DFT results

r²SCAN+rVV10 predicts that the surface obtained by adsorbing 1.6 HBr per nm² on the bare (001) face of anatase TiO₂ (1.28 nm² slab cell) (remark: a rebuilt layer, which a real surface needn't reach; from a provisional projection; the starting surface has a lower form) has a mean ICOHP of the intact back bonds to O before the modification (surface Ti bonded to 1 Br of the added atoms) of -4.26 eV and a mean ICOHP of the intact back bonds to O after the modification (surface Ti bonded to 1 Br of the added atoms) of -5.27 eV. r²SCAN+rVV10 gives F-substituted TiO₂-terminated tetragonal SrTiO₃(001), initially bare, with 9.9 O per nm² each swapped for 2 F (1.21 nm² slab cell) (remark: a rebuilt layer, which a real surface needn't reach; from a provisional projection; the slab may be too thin) a mean ICOHP of the intact back bonds to O before the modification (surface Sr bonded to 4 F of the added atoms) of -0.51 eV and a mean ICOHP of the intact back bonds to O after the modification (surface Sr bonded to 4 F of the added atoms) of -0.44 eV. r²SCAN+rVV10 predicts that α-quartz SiO2(10-10) with 7.6 vicinal silanols per nm², after replacing 2.3 OH per nm² by F (1.31 nm² slab cell) (remark: from a provisional projection) has a mean ICOHP of the intact back bonds to O before the modification (surface Si bonded to 1 F of the added atoms) of -9.02 eV and a mean ICOHP of the intact back bonds to O after the modification (surface Si bonded to 1 F of the added atoms) of -9.18 eV. r²SCAN+rVV10 gives hexagonal La₂O₃(0001), initially bare, with 5.8 O per nm² each replaced by 2 F (1.20 nm² slab cell) (remark: a rebuilt layer, which a real surface needn't reach; from a provisional projection; the slab may be too thin) a mean ICOHP of the intact back bonds to O before the modification (surface La bonded to 3 F of the added atoms) of -2.69 eV and a mean ICOHP of the intact back bonds to O after the modification (surface La bonded to 3 F of the added atoms) of -3.95 eV. r²SCAN+rVV10 predicts that the initially bare amorphous InGaZnO₄ surface after substitution of 2 F for each of 3.4 O atoms per nm² (1.16 nm² slab cell) (remark: a rebuilt layer, which a real surface needn't reach; from a provisional projection; one patch of a glass that a learned potential made) has a mean ICOHP of the intact back bonds to O before the modification (surface In bonded to 1 F of the added atoms) of -4.69 eV.